## InGa2AsSb2 [P3m1, No. 156], -1.2% equibiaxial strain in (0001)
LDA results
N(E) within ~0.2 eV of EF: 0.090 states/eV per atom
strain energy per atom: 3.027 meV/atom
average in-plane stress (tensile positive): -1.405 GPa

## NbVO5 [P21/m, No. 11]
r²SCAN+D3(BJ) results
remark: doubtful
effective mass of electrons: 1.21 mₑ

## Tl2MgGeS4 [I-42m, No. 121]
r²SCAN results
harmonic mean of the directional hole effective masses: 0.744 mₑ

## Ba2Cd2Au4ZnCu [C222, No. 21], with the lattice vectors of Ba2Cd2Au4ZnAg
r²SCAN+SOC results
remark: doubtful
N(E) within ~0.2 eV of EF: 0.382 states/eV per atom

## Ru6GeSi2 [P-6, No. 174]
rSCAN results
formation enthalpy: -0.2 eV/atom

## Sc5FeSe6 [P-31m, No. 162]
HSE06 results
remark: not the ground state
theoretical band-gap energy: 0.0 eV

## HfRhNiZn [I-4m2, No. 119]
r²SCAN results
a-axis length: 4.065 Å
cell length c: 6.977 Å
density: 11.68 g/cm3
mean nearest-neighbour distance: 2.678 Å

## In2SnS [I-42d, No. 122], +1.5% uniaxial strain parallel to [110]
mBEEF results
volume: 32 Å³ per atom

## Na3CrMo2O6 [C2/m, No. 12]
HSE06 results
remark: not the ground state
maximum local spin moment: 2.530 Bohr magnetons

## BaPdLi2 [R-3m, No. 166], with the lattice vectors of BaPdAg2
LDA results
N(E) within ~0.2 eV of EF: 0.648 states/eV per atom
average vF: 3.233 10⁵ m/s

## Lu5InWO12 [P1, No. 1]
PET-OMAD-S (machine-learned potential) results
lowest optical-branch frequency at the BZ center (negative for an imaginary mode): 58.99 cm-1

## TiPtGe [P63/mmc, No. 194]
HSE06 results
remark: doubtful
N(E) within ~0.2 eV of EF: 0.572 states/eV per atom

## B7N6P [R3m, No. 160]
AM05 results
N(E) within ~0.4 eV of EF: 0.059 states/eV per atom

## ScHf3Ti2 [P-62m, No. 189]
GGA-PBEsol results
formation enthalpy: 0.0 eV/atom

## Sr2Ir3Ag [R-3m]
GGA-PBEsol results
remark: doubtful
resistivity ρ at 300 K: 144 μΩ·cm

## 3R-CuInO2, +1% uniaxial strain parallel to [0001]
GW (G0W0 from PBEsol) results
theoretical band-gap energy: 1.4 eV

## β-BeO, +4.5% equibiaxial strain in (110)
HSE06 results
theoretical minimum direct band gap: 8.252 eV
experiment: unstrained BeO (P63mc): band gap 10.59 eV (ground-state structure, not zinc-blende; at Γ)

## Pd5Zn [P-62m]
r²SCAN results
volume: 15 Å³ per atom

## SrLaAg2Ge2 [P-3m1, No. 164]
SevenNet-0 (machine-learned potential) results
remark: without LO-TO splitting
top zone-centre optical mode: 149 cm-1

## ordered CsK0.5Rb0.5S [P-4m2, No. 115]
GGA-PBEsol results
C13: 10.47 GPa
C33: 29.53 GPa
C44: 4.36 GPa
ν (Hill average): 0.339
aggregate compressional wave velocity VP: 2.796 km/s
transverse elastic wave velocity in the polycrystal: 1.379 km/s

## ordered RuGa0.5Al0.5 [P4/mmm, No. 123]
GGA-PBEsol results
volume: 13 Å³ per atom

## Al2C [P-3m1, No. 164]
r²SCAN results
a-axis length: 3.075 Å
cell length c: 4.486 Å
density: 2.983 g/cm3
mean nearest-neighbour distance: 2.056 Å

## Mg2SnSiAs4 [I-4]
r²SCAN+D3(BJ)-ATM results
volume: 25 Å³ per atom

## InScGaY2N5 [Cm, No. 8]
r²SCAN+D3(BJ) results
formation enthalpy: -1.2 eV/atom

## LiCuGa2Se2S2 [C2, No. 5]
r²SCAN+rVV10 results
formation enthalpy: -0.9 eV/atom

## CsGaAsH [P3m1]
M06 results
theoretical band-gap energy: 2.2 eV

## CsCl-type CsH [Pm-3m, No. 221]
HSE06 results
theoretical band-gap energy: 3.6 eV
experiment: CsH (Fm-3m): band gap 4.4 eV (at zero pressure)

## ordered W0.5Mo0.5S1.5Se0.5 [P3m1, No. 156]
LDA results
volume: 18 Å³ per atom

## ScZn2SbO6 [R3], +3.6% uniaxial strain along [0001]
r²SCAN+D3(BJ)-ATM results
remark: without LO-TO splitting
top zone-centre optical mode: 712 cm-1

## ordered SrSe0.25Te0.5S0.25 [Cmmm, No. 65]
r²SCAN+rVV10 results
harmonic mean of the directional hole effective masses: 0.416 mₑ
alloy formation enthalpy from the Cmmm parent compounds Sr4SeTe3 and Sr4SeS3: 59.16 meV/atom

## ordered NaAgBr1.5I0.5 [C2, No. 5]
r²SCAN results
volume: 34 Å³ per atom

## Nb2SnSe6 [P-3m1]
r²SCAN+rVV10+SOC results
volume: 24 Å³ per atom